AlTaRuCo5 (Pmm2, #25) / MACE-MPA-0 (machine-learned potential) / volume per atom: 12.3 A^3/atom
HfZrO4 (P-4m2) / PBE+U (remark: without LO-TO splitting) / highest Γ-point phonon frequency: 634 cm-1